Simulation summary

Formula	Space group	Theory	Result	expt.
Cl6 Cr1 Cs2 K1	Fm-3m	r2SCAN+U+rVV10	calculated density 3.21 g/cm3; formation energy ΔEcp relative to the most competing phases -7 meV atom⁻¹	-
alpha-BaZn2As2	Pnma	r2SCAN meta-GGA	calculated density 5.99 g/cm3; E_coh 2.98 eV per atom	-
Cu4 Ga2 K1	R-3m	r2SCAN+rVV10	calculated density 5.71 g/cm3; formation energy ΔEcp relative to the most competing phases 119 meV atom⁻¹; E_coh 3.36 eV per atom; electronic DOS g(EF) 0.29 per eV per atom	-
Be15 Ga2 Rh2	P-6m2	GGA-PBE	calculated density 4.52 g/cm3; formation energy ΔEcp relative to the most competing phases 72 meV atom⁻¹; E_coh 4.00 eV per atom; electronic DOS g(EF) 0.31 per eV per atom	-
MnCrF7	Imma	r2SCAN+U	calculated density 3.43 g/cm3	-
Ge-II	-	GGA-PBE	calculated density 6.25 g/cm3; formation energy ΔEcp relative to the most competing phases 229 meV atom⁻¹; E_coh 3.50 eV per atom; electronic DOS g(EF) 0.40 per eV per atom	Ge (Fd-3m): cohesive energy 377 kJ/mol (heat of atomization); Ge (diamond, Fd-3m): density 5.32 g/cm³ (298 K)
B1 Ru1 W2	Cmcm	r2SCAN meta-GGA	calculated density 15.71 g/cm3; formation energy ΔEcp relative to the most competing phases 97 meV atom⁻¹; E_coh 7.22 eV per atom; electronic DOS g(EF) 0.53 per eV per atom	-
La2 Mg1 O4	Cmce	r2SCAN meta-GGA	calculated density 6.32 g/cm3; formation energy ΔEcp relative to the most competing phases 35 meV atom⁻¹; E_coh 6.44 eV per atom	-
Ga1 Hf1 Pt1	P6₃/mmc	GGA-PBE	calculated density 14.27 g/cm3; formation energy ΔEcp relative to the most competing phases 94 meV atom⁻¹; E_coh 5.71 eV per atom; electronic DOS g(EF) 0.56 per eV per atom	-
B1 BaTe	-	r2SCAN+rVV10	calculated density 5.10 g/cm3; E_coh 4.48 eV per atom	density 5.13 g/cm³ (298 K), cohesive energy 707 kJ/mol (heats of formation)
half-Heusler MgNiBi	F-43m	r2SCAN meta-GGA	calculated density 8.14 g/cm3; formation energy ΔEcp relative to the most competing phases -22 meV atom⁻¹; E_coh 3.09 eV per atom; electronic DOS g(EF) 0.48 per eV per atom	-
RbVWBr6	P3m1	r2SCAN+U+rVV10	calculated density 4.43 g/cm3; formation energy ΔEcp relative to the most competing phases 24 meV atom⁻¹	-
Ag1 Br1 Te1	P4₁	r2SCAN+rVV10	calculated density 5.68 g/cm3; E_coh 2.64 eV per atom	-
Co1 O8 Pt3 Tl1	R-3m	r2SCAN+rVV10	calculated density 8.04 g/cm3; formation energy ΔEcp relative to the most competing phases 139 meV atom⁻¹; E_coh 4.50 eV per atom	-
Ni1 S1 Si1	Pca2₁	r2SCAN meta-GGA	calculated density 4.71 g/cm3; formation energy ΔEcp relative to the most competing phases 176 meV atom⁻¹; E_coh 4.56 eV per atom	-
DyCuAs2	P4/nmm	GGA-PBE	calculated density 8.28 g/cm3; formation energy ΔEcp relative to the most competing phases -44 meV atom⁻¹; electronic DOS g(EF) 0.25 per eV per atom	-